| Compound | Space group | System | Method | Result |
|---|---|---|---|---|
| cubic Si4GeC3 | P-43m, #215 | - | LDA | ω_max(Γ) of the simulation cell 673.7 cm-1; formation energy referenced to the F-43m phases of SiGe and SiC 397.6 meV/atom |
| orthorhombic ordered V2CoNiSi1.5Ge0.5 | Fmm2, #42 | - | GGA-PBE | heat of formation -0.40 eV/atom |
| 1T-HfSe2 | P-3m1, #164 | nanosheet, 2 layers | r2SCAN+rVV10 | IP 5.80 eV |
| tetragonal Cu2TlTe2 | I4/mmm, #139 | neutral copper vacancy (V_Cu), 25-atom cell | r²SCAN | average outward breathing displacement of the defect's nearest neighbours -0.030 Å; maximum change in position of a host atom 0.113 Å |
| (101)-oriented L10 NiFe surface | P4/mmm, #123 | 8.2 Å film | EAM (force field) | surface energy γ 1.54 J/m² |
| (11-20)-oriented rhombohedral PbSi7 surface | R3m, #160 | 3.9 Å film | GGA-PBEsol | surface energy γ 0.91 J/m² |
| Hf2VCN2 | Imm2 | (010) surface, 6.6 Å film | GGA-PBEsol | nearest-neighbor distance averaged over all atoms 2.120 Å; slab thickness between the outermost nuclei 4.571 Å; minimum interatomic distance 1.939 Å |
| tetragonal CoPtPdNi | P4mm, #99 | - | PET-OMat-S (machine-learned potential) | minimum optical phonon frequency ω_min at the Γ point (imaginary modes negative) 92.42 cm-1 |